DFT results

cubic NaNpF$_6$ (Fm$\bar{3}$m)
functional: DFT (r2SCAN)
VB1–VB2 splitting in the spin channel of the VBM: 0.50 eV
energy separation between the spin-up and spin-down valence-band maxima: 2.82 eV

monoclinic Sn$_4$AsSeS$_2$ (P2/m)
functional: r²SCAN+rVV10
CIELAB lightness L*: 84
a* (CIELAB colour): -2
color parameter b*: 0.00
chroma (C*$_{ab}$): 2

rhombohedral NbV$_2$C$_2$ (R$\bar{3}$m)
functional: DFT (r2SCAN)
second-order elastic constant C$_{11}$: 479 GPa
second-order elastic constant C$_{12}$: 113 GPa
second-order elastic constant C$_{13}$: 142 GPa
second-order elastic constant C$_{33}$: 432 GPa
second-order elastic constant C$_{44}$: 91.9 GPa
second-order elastic constant C$_{14}$: -21.7 GPa

rhombohedral Ra$_2$EuB$_6$O$_{12}$ (R$\bar{3}$)
functional: DFT (r2SCAN)
per-atom electron population of the occupied O(2p) states: 4.4
barycentre of the filled part of the O 2p band referenced to the Fermi energy: -7.30 eV